r²SCAN on PBEsol geometries gives Sb on Rh's site at the 1/2⟨110⟩ edge dislocation in Rh [Fm-3m] (Burgers vector 1/2⟨110⟩, line along ⟨112⟩, glide plane (111), one defect per 9.3 Å of line) (remark: this method missed its lab check in other metals) a binding energy to the dislocation (positive if they attract) of 0.65 eV. r²SCAN gives Li_i at the Si-terminated core of the 90° Shockley partial of a basal-plane dislocation in SiC [#186] (4H polytype, Burgers vector 1/3⟨1-100⟩, line along ⟨11-20⟩, glide plane (0001), core structure: glide set, with the single-period reconstruction, one defect per 12.3 Å of line) (remark: this method missed its lab check in Si; the clean core has a lower form, which was corrected for) a binding energy to the dislocation (positive if they attract, charge +1) of 0.36 eV. HSE06 on r²SCAN geometries predicts that interstitial N at the Lomer edge dislocation in Ge [Fd-3m] (Burgers vector 1/2⟨110⟩, line along ⟨110⟩, glide plane (001), core structure: 5/7 ring, one defect per 16.1 Å of line) (remark: the same calculation in r2SCAN missed its lab check in Si; may be much too strong, as the cell's other dislocations add to the shear; an electronic state is unsure; the crystal between the cell's cores is strongly sheared) has a binding energy to the dislocation (positive if they attract, Fermi level 0.05 eV above the valence band) of 1.46 eV and a binding energy to the dislocation (positive if they attract, Fermi level 0.14 eV above the valence band) of 1.46 eV. r²SCAN gives beryllium interstitial at the As-core 90-degree Shockley partial in GaAs [#216] (Burgers vector 1/6⟨112⟩, line along ⟨110⟩, glide plane (111), core structure: glide set, with the double-period reconstruction, one defect per 16.0 Å of line) (remark: this method missed its lab check in Si; includes the potential of a charged line, which depends on the cell) a binding energy to the dislocation (positive if they attract, Fermi level 0.2 eV above the valence band) of 1.10 eV and a binding energy to the dislocation (positive if they attract, Fermi level 0.82 eV above the valence band) of 2.99 eV. HSE06 on r²SCAN geometries predicts that Ga substituting for Si at an undissociated 60° dislocation in Si [#227] (Burgers vector 1/2⟨110⟩, line along ⟨110⟩, glide plane (111), core structure: glide set, with a 5/7 ring and its core atoms paired along the line, one defect per 15.4 Å of line) (remark: the same calculation in r2SCAN missed its lab check) has a binding energy to the dislocation (positive if they attract, Fermi level 0.23 eV above the valence band) of 0.66 eV and a binding energy to the dislocation (positive if they attract, Fermi level 0.73 eV above the valence band) of 0.66 eV. r²SCAN predicts that Ni on Ga's site at the P core of the Lomer edge dislocation in GaP [F-43m] (Burgers vector 1/2⟨110⟩, line along ⟨110⟩, glide plane (001), core structure: 5/7 ring, one defect per 15.4 Å of line) (remark: this method missed its lab check in Si; may be much too strong, as the cell's other dislocations add to the shear; includes the potential of a charged line, which depends on the cell; the crystal between the cell's cores is strongly sheared) has a binding energy to the dislocation (positive if they attract, Fermi level 0.34 eV above the valence band) of 0.71 eV and a binding energy to the dislocation (positive if they attract, Fermi level 1.14 eV above the valence band) of 1.14 eV. RPBE on PBEsol geometries gives B interstitial at a prismatic ⟨a⟩ edge dislocation in Zr [#194] (Burgers vector 1/3⟨11-20⟩, line along [0001], glide plane (1-100), one defect per 10.2 Å of line) (remark: the same calculation in r2SCAN missed its lab check in other metals) a binding energy to the dislocation (positive if they attract) of 0.21 eV. RPBE on PBEsol geometries predicts that Nb interstitial at the 1/2⟨111⟩ edge dislocation in Nb [#229] (Burgers vector 1/2⟨111⟩, line along ⟨112⟩, glide plane (110), one defect per 8.0 Å of line) (remark: the same calculation in r2SCAN missed its lab check in other metals; may not be converged with the cell's size) has a binding energy to the dislocation (positive if they attract) of 3.19 eV. PBEsol predicts that Y on Ta's site at the 1/2⟨111⟩ screw dislocation in Ta [Im-3m] (Burgers vector 1/2⟨111⟩, line along ⟨111⟩, one defect per 8.5 Å of line) (remark: the same calculation in r2SCAN missed its lab check) has a binding energy to the dislocation (positive if they attract) of 0.42 eV. dielectric-dependent r²SCAN hybrid on r²SCAN geometries gives zinc interstitial at the Sb-core 90-degree Shockley partial in GaSb [#216] (Burgers vector 1/6⟨112⟩, line along ⟨110⟩, glide plane (111), core structure: glide set, with the double-period reconstruction, one defect per 17.3 Å of line) (remark: the same calculation in r2SCAN missed its lab check in Si; the core shifts or is rebuilt, so it depends on the defects' spacing; includes the potential of a charged line, which depends on the cell; an electronic state is unsure) a binding energy to the dislocation (positive if they attract, Fermi level at mid-gap, charge -2 at the core and 0 in the bulk) of 1.27 eV. PBEsol gives Re_W at the 71° mixed 1/2⟨111⟩ dislocation in W [#229] (Burgers vector 1/2⟨111⟩, line along ⟨111⟩, glide plane (110), one defect per 8.2 Å of line) (remark: the same calculation in r2SCAN missed its lab check) a binding energy to the dislocation (positive if they attract) of 0.49 eV. dielectric-dependent r²SCAN hybrid on r²SCAN geometries gives Y replacing Ga at an edge-type threading dislocation with an a-type Burgers vector in GaN [#186] (Burgers vector 1/3⟨11-20⟩, line along [0001], glide plane (1-100), core structure: 8 ring, one defect per 10.4 Å of line) (remark: the same calculation in r2SCAN missed its lab check in Si; the clean core has a lower form, which was corrected for; the core shifts or is rebuilt, so it depends on the defects' spacing) a binding energy to the dislocation (positive if they attract, charge 0) of 3.04 eV. PBEsol predicts that Bi on Mo's site at the 1/2⟨111⟩ 71° mixed dislocation in Mo [Im-3m] (Burgers vector 1/2⟨111⟩, line along ⟨111⟩, glide plane (110), one defect per 8.1 Å of line) (remark: the same calculation in r2SCAN missed its lab check in other metals) has a binding energy to the dislocation (positive if they attract) of 1.50 eV. HSE06 on r²SCAN geometries predicts that N substituting for P at the P core of a 30° Shockley partial in InP [#216] (Burgers vector 1/6⟨112⟩, line along ⟨110⟩, glide plane (111), core structure: glide set, with its core atoms paired along the line, one defect per 16.7 Å of line) (remark: the same calculation in r2SCAN missed its lab check in Si) has a binding energy to the dislocation (positive if they attract, Fermi level 0.55 eV above the valence band) of 0.52 eV and a binding energy to the dislocation (positive if they attract, Fermi level 1.29 eV above the valence band) of 0.53 eV. r²SCAN predicts that Ge dopant on the C lattice site at the positive (interstitial) Frank partial in C [#227] (Burgers vector 1/3⟨111⟩, line along ⟨110⟩, fault plane (111), core structure: 5/7 ring, with every atom fourfold, one defect per 10.1 Å of line) (remark: this method missed its lab check in Si) has a binding energy to the dislocation (positive if they attract, charge 0) of 3.98 eV. dielectric-dependent r²SCAN hybrid on r²SCAN geometries gives Ti replacing Al at an edge-type threading dislocation with an a-type Burgers vector in AlN [#186] (Burgers vector 1/3⟨11-20⟩, line along [0001], glide plane (1-100), core structure: 4 ring, one defect per 10.0 Å of line) (remark: the same calculation in r2SCAN missed its lab check in Si; the clean core has a lower form, which was corrected for) a binding energy to the dislocation (positive if they attract, Fermi level at mid-gap, charge 0 at the core and +1 in the bulk) of 1.56 eV. r²SCAN on PBEsol geometries predicts that Ag-site Pt impurity at the edge dislocation (b = 1/2⟨110⟩) in Ag [#225] (Burgers vector 1/2⟨110⟩, line along ⟨112⟩, glide plane (111), one defect per 9.9 Å of line) (remark: this method missed its lab check) has a binding energy to the dislocation (positive if they attract) of 0.02 eV. dielectric-dependent r²SCAN hybrid on r²SCAN geometries predicts that In substituting for Cd at the Cd core of a 30° Shockley partial in CdTe [#216] (Burgers vector 1/6⟨112⟩, line along ⟨110⟩, glide plane (111), core structure: glide set, unreconstructed, one defect per 18.5 Å of line) (remark: the same calculation in r2SCAN missed its lab check in Si; only the best place tried, as it's hardly bound or is repelled; includes the potential of a charged line, which depends on the cell) has a binding energy to the dislocation (positive if they attract, charge +1) of -0.18 eV. r²SCAN predicts that Mn substituting for B at the B core of a 30° Shockley partial in BP [#216] (Burgers vector 1/6⟨112⟩, line along ⟨110⟩, glide plane (111), core structure: glide set, with its core atoms paired along the line, one defect per 12.8 Å of line) (remark: this method missed its lab check in Si) has a binding energy to the dislocation (positive if they attract, Fermi level 0.15 eV above the valence band) of 2.13 eV and a binding energy to the dislocation (positive if they attract, Fermi level 1.15 eV above the valence band) of 1.43 eV. r²SCAN predicts that Mg substituting for Al at the Al core of a 30° Shockley partial in AlP [#216] (Burgers vector 1/6⟨112⟩, line along ⟨110⟩, glide plane (111), core structure: glide set, with its core atoms paired along the line, one defect per 15.5 Å of line) (remark: this method missed its lab check in Si; includes the potential of a charged line, which depends on the cell) has a binding energy to the dislocation (positive if they attract, Fermi level 1.04 eV above the valence band) of 0.98 eV and a binding energy to the dislocation (positive if they attract, Fermi level 1.85 eV above the valence band) of 0.18 eV.